crystal & system & theory & remark & result \\
\hline
SiO$_2$(101) (α-cristobalite, 4.9 single silanols/nm²) & band of the bend of CH bonded to two C and Ru (mixed with the skeletal bend at CH bonded to two C and Ru; the 6th highest in wavenumber of 6 such; 5 modes per cell) at the reacting site before the step O-Ru(C5H5)(CO)2* + H2O → O-Ru(OH)(CO)2* + CpH (earlier: RuCpEt(CO)2 binds at O-H and loses Et as C2H6), 1.6 nm² surface cell & r²SCAN+rVV10 & such values missed their lab check in r2SCAN+rVV10 & harmonic wavenumber (intensity-weighted mean) 840 cm-1; harmonic wavenumber with D in place of H 660 cm-1 \\
clean (111) surface of silver & band of the rock of CH3 bonded to N (the highest in wavenumber of 3 such; one mode per cell) at the reacting site after the step SiMe3(NMe2) → SiMe3* + NMe2*, 1.2 nm² surface cell & r²SCAN+rVV10 & such values missed their lab check in r2SCAN+rVV10; the product may have lower forms & harmonic wavenumber 1206 cm-1; harmonic wavenumber with D in place of H 1049 cm-1 \\